Calculated properties

Formula; Space group; System; Method; Lowest Γ-point phonon frequency excluding acoustic modes (imaginary reported as negative) [cm⁻¹]
rutile GeO2; -; -; SevenNet-l3i5 (machine-learned potential); 155.1
Na4H3F; P4/mmm; +1.5% shear strain between [110] and [001]; SevenNet-l3i5 (machine-learned potential); 92.70